Simulation summary

| formula | space group | method | result |
|---|---|---|---|
| AgYSrSe₃ | No. 11 | r2SCAN+rVV10 | ω_max 229 cm^-1; highest long-wavelength LO phonon frequency ω_LO 228 cm^-1; average phonon frequency 124 cm^-1; Debye characteristic temperature from the first moment of the phonon spectrum 237 K; largest gap in the vibrational density of states (VDOS) 0 cm^-1; ZPVE 23.0 meV per atom |
| NH₄Fe(HCO₂)Cl₂ | No. 15 | r2SCAN+U+rVV10 | distance to the convex hull 47 meV per atom; density 2.22 g cm⁻³ |